First-principles data

Within r2SCAN on HSE06 geometries, a Fe_Hf center in baddeleyite-type HfO2 (charge +2, spin 3, about C1 symmetry, nucleus: O with 1 Fe at 2.04 Å and 3 Hf at 2.11 to 2.22 Å, 2.04 Å from the atom with the most spin) (remark: a lower, rearranged state exists) is found to have a C_Q(¹⁷O) of -1.83 MHz and an atomic spin population (Voronoi partitioning) of 0.133 electrons.

Within r2SCAN on HSE06 geometries, Al_Si–N_O in quartz (SiO2) in No. 154 (charge +1, spin 1/2, about C1 symmetry, nucleus: O with 2 Si at 1.59 to 1.63 Å, 2.73 Å from the atom with the most spin) is found to have a C_Q(¹⁷O) of -5.08 MHz and an atomic spin population (Voronoi partitioning) of 0.024 electrons.